First-principles data

- Ag₂Al₁₃ (P1̄, No. 2): r2SCAN meta-GGA per-atom electron population of the occupied Ag(4d) states 9.7, mean energy of the filled silver 4d states measured from the Fermi level -6.06 eV, per-atom electron population of the occupied Al(3p) states 2.1, mean energy of the filled aluminum 3p states measured from the Fermi level -4.48 eV